RPBE predicts that TaAl3 (I4/mmm) (D022 structure, in tension along [110], other stresses relaxed) has a true tensile stress at 1% strain of 2.67 GPa, a true tensile stress at 2.5% strain of 6.24 GPa, a true tensile stress at 5% strain of 11.1 GPa, a true tensile stress at 7.5% strain of 14.8 GPa, a true tensile stress at 10% strain of 17.6 GPa and a true tensile stress at 12.5% strain of 19.6 GPa.
rev-vdW-DF2 predicts that the dissociation of adsorbed MoO2Cl2 into adsorbed MoOCl2 and O on H-covered, Si-terminated tetragonal MoSi2(112) (7.3 H nm⁻²) (1.24 nm² cell) (remark: the surface itself rearranges; the layer rearranges into a higher form than its reference, and a lower one may exist) has a Mo-O bond length in the transition state (breaking bond) of 2.65 Å, a ν‡ (magnitude of the imaginary frequency, fixed slab) of 243 cm-1 and a transition-state net Bader charge of the adsorbate of -3.11 e.
rev-vdW-DF2 predicts that an ordered monolayer of the alkyne C20H38 (Si-H* + R-C≡CH → Si-CH=CHR*, R = octadecyl) on (111)-oriented silicon passivated with one hydrogen atom on each topmost atom (remark: not checked against measurements; a small difference, which magnifies errors) has a reaction energy per additional molecule as coverage goes from 3.13 to 3.91 nm⁻² (negative if favourable) of -3.9 eV and a reaction energy per additional molecule as coverage goes from 3.91 to 5.21 nm⁻² (negative if favourable) of -0.4 eV.
rev-vdW-DF2//r2SCAN+rVV10 gives the reaction SiH2Cl2(g) → SiH2Cl* + Cl* (dissociative adsorption; SiH2Cl goes to the Ge atom and Cl to the Sn atom) at the two atoms of one dimer (bare Ge and bare Sn) on Ge(001)-(2×1) with all other surface sites capped by H (2.56 nm² cell) (remark: r2SCAN+rVV10 missed its lab check on barriers; a barrierless path may exist) an activation energy with respect to the adsorbed reactant of 0.70 eV, a transition state energy with respect to the isolated reactants of 0.31 eV, a reverse barrier of 1.39 eV and an effective energy barrier (largest climb from any state to any later state on the path) of 0.70 eV.
HSE06 (relaxed in HSE06) gives one F atom replacing one O atom in a-In2O3 (at an O site originally bonded to In at 2.04 Å, In at 2.05 Å, In at 2.10 Å, Fermi level at the conduction band minimum, against ½F2 and ½O2) (remark: a learned potential made the glass; not checked against measurements; one site in one model; may include the glass's own relaxation) a charged-state formation energy (q = +1) of -1.24 eV.
transition-state theory on r2SCAN-D4//PBE0-D3(BJ) gives the gas-phase reaction TeH(hmds) → Te + SiMe3(NHSiMe3) (hmds: bis(trimethylsilyl)amido) (remark: not checked against measurements; the products need a change of spin) a common logarithm of the unimolecular rate coefficient in the high-pressure limit (s⁻¹), 200 °C of -1.4, a common logarithm of the unimolecular rate coefficient in the high-pressure limit (s⁻¹), 300 °C of 1.2 and a common logarithm of the unimolecular rate coefficient in the high-pressure limit (s⁻¹), 400 °C of 2.9.
transition-state theory on ωB97M-V//r2SCAN+rVV10 gives tricarbonyl(trimethylenemethane)ruthenium adsorbed on a full inhibitor layer of bis(dimethylamino)dimethylsilane (bound by SiMe2(NMe2)2 + H* → SiC4H12N* + C2H7N; 2.0 per nm²), less one molecule per cell, on amorphous TiO2 with 4.1 OH/nm² (1.46 nm² cell, gas at 10 Pa) (remark: not checked against measurements; one patch of a glass that a learned potential made; with estimated vibrations) a log10 of the equilibrium fractional coverage of the molecular (non-dissociated) precursor state at 250 °C, ignoring its reactions of -6.1.
LAK on r2SCAN geometries gives F-43m 3C-SiC with 1.56% Te occupancy of the C site (7.6×10²⁰ cm⁻³) (periodic array of neutral dopants, at the undoped r2SCAN lattice, no spin-orbit coupling) (remark: not checked against measurements) a spectral weight retained by the unfolded band at EF of 64 %, a site-projected band weight on Te (Fermi surface) of 4.3 % and a contribution of the replaced host atom to the band at the Fermi surface before doping of 0.4 %.